Calculated properties

formula, symmetry, system, theory, result, experiment
CsKH6SnO6, R3, +3% biaxial strain in the (0001) plane, MACE-MPA-0 (machine-learned potential), V/N 12.8 Å³ per atom, -
hafnium titanate, I-4m2, [001] axis strained uniaxially by +1%, RPBE, computed Eg 2.23 eV, "HfTiO4 (orthorhombic, Pbcn): optical gap = 3.42 eV (film, annealed, indirect allowed transition, XPS Hf:Ti 0.38:0.62, optical absorption)"
HgZnSeTe, R3m, -, PBE, lowest q = 0 optical phonon frequency ν_opt (minus sign if imaginary) 29.72 1/cm, -
AgInSb2, C2/m, -, PBE, mean density of states in a window of roughly ±0.2 eV centred on EF 0.488 states/eV per atom; average Fermi velocity 9.436 10⁵ m/s, -